crystal  symmetry  system  functional  r2SCAN molecular adsorption energy of NH<sub>3</sub> [eV]
Ba<sub>4</sub>Ag<sub>3</sub>In(001)  No. 25  -  DFT (r2SCAN)  -0.53
zinc-blende Sn<sub>0.5</sub>Ge<sub>0.5</sub>(100)  -  -  DFT (r2SCAN)  -0.98
InTi<sub>3</sub>N<sub>2</sub>(10-10)  No. 194  -  DFT (r2SCAN)  -0.93
Zr3O  P6322  (11-21) surface  DFT (r2SCAN)  -1.19
Re<sub>2</sub>FeSi(001)  No. 44  -  DFT (r2SCAN)  -1.10
Hf<sub>2</sub>ZrC<sub>2</sub>(10-1)  No. 12  -  DFT (r2SCAN)  -1.11
HoP(100)  No. 225  -  DFT (r2SCAN)  -0.87
NiZr<sub>2</sub>N<sub>2</sub>(110)  No. 139  -  DFT (r2SCAN)  -0.97